{"formula": "Ga2In2As3P with +1.6% applied strain", "xc": "PBEsol", "formation energy with respect to the binary compounds [meV atom⁻¹]": 36.4}
{"formula": "0.5-µm-thick Al2GaInP4 doped at 3×10¹⁶ cm⁻³", "xc": "PBEsol", "formation energy with respect to the binary compounds [meV atom⁻¹]": 14.7}
{"formula": "9 µm of 4H-Al3GaN4, doped to 2e15 cm⁻³", "xc": "PBEsol", "formation energy with respect to the binary compounds [meV atom⁻¹]": 12.8}
{"formula": "9-µm-thick zinc-blende BN drift layer with a doping concentration of 2×10¹⁵ cm⁻³", "xc": "PBEsol", "formation energy with respect to the binary compounds [meV atom⁻¹]": 0.0}
{"formula": "cubic (3C) C drift region of thickness 20 µm and dopant density 6 × 10^15 cm^-3", "xc": "PBEsol", "formation energy with respect to the binary compounds [meV atom⁻¹]": 0.0}
{"formula": "Ga4As3P with a thickness of 0.65 µm and a doping concentration of 1 × 10¹⁵ cm⁻³", "xc": "PBEsol", "formation energy with respect to the binary compounds [meV atom⁻¹]": 6.2}
{"formula": "20 µm of 4H-AlN, doped to 4e15 cm⁻³", "xc": "PBEsol", "formation energy with respect to the binary compounds [meV atom⁻¹]": 12.0}
{"formula": "40-µm-thick zinc-blende AlGa3N4 drift layer with a doping concentration of 2×10¹⁵ cm⁻³", "xc": "PBEsol", "formation energy with respect to the binary compounds [meV atom⁻¹]": 11.9}
{"formula": "0.5-µm-thick InP doped at 3×10¹⁶ cm⁻³", "xc": "PBEsol", "formation energy with respect to the binary compounds [meV atom⁻¹]": 0.0}
{"formula": "GaIn3As4 with +1.1% applied strain", "xc": "PBEsol", "formation energy with respect to the binary compounds [meV atom⁻¹]": 13.2}
{"formula": "20-µm-thick zinc-blende SiC drift layer with a doping concentration of 7×10¹⁵ cm⁻³", "xc": "PBEsol", "formation energy with respect to the binary compounds [meV atom⁻¹]": 0.0}
{"formula": "0.8 µm of Ga4P3Sb, doped to 1e15 cm⁻³", "xc": "PBEsol", "formation energy with respect to the binary compounds [meV atom⁻¹]": 60.5}
{"formula": "10 µm of 2H-GaN, doped to 2e15 cm⁻³", "xc": "PBEsol", "formation energy with respect to the binary compounds [meV atom⁻¹]": 0.0}
{"formula": "Ga3InAs4 at +0.8% strain", "xc": "PBEsol", "formation energy with respect to the binary compounds [meV atom⁻¹]": 17.3}
{"formula": "0.66 µm of Al3InAs4, doped to 1e15 cm⁻³", "xc": "PBEsol", "formation energy with respect to the binary compounds [meV atom⁻¹]": 8.6}
{"formula": "GaInAs2 with +1.5% applied strain", "xc": "PBEsol", "formation energy with respect to the binary compounds [meV atom⁻¹]": 20.0}